DFT results

Ba2ZrTiN4 (P4mm), -1.2% equibiaxial strain in (001)
functional: MACE-MPA-0 (machine-learned potential)
energy relative to the unstrained cell: 3.303 meV/atom
mean in-plane stress, positive in tension: -2.521 GPa

Pt3Cd (P4/mmm)
functional: PBEsol
elastic Debye temperature: 248.1 K

SrBaAsCl (R3m)
functional: PBEsol
formation energy: -1.71 eV per atom

In2Al3GaAs4P2 (Cm), at 2 GPa
functional: HSE06
remark: without LO-TO splitting
highest zone-center phonon: 402 cm⁻¹

Y2S2Te (Immm)
functional: HSE06
lattice constant a: 4.190 Å
lattice constant b: 5.341 Å
lattice constant c: 13.49 Å
density: 4.066 g/cm³
mean distance to the nearest neighbour: 2.790 Å
mean distance from S to its 4 nearest neighbours: 2.722 Å

TiAlC (P4/nmm)
functional: r2SCAN
calculated band gap: 0.00 eV

ScSbO4 (P2_1/c)
functional: PBEsol
lowest optical phonon at the zone centre (negative if imaginary): 112.9 cm⁻¹
mean electronic relative permittivity: 4.646
mean lattice thermal conductivity at 300 K: 17.93 W/(m K)
mean lattice thermal conductivity at 300 K with a single isotope of each element: 17.99 W/(m K)
long-wavelength refractive index (mean over directions): 2.155

Nb2W (I4/mmm)
functional: r2SCAN
volume: 17.2 Å³ per atom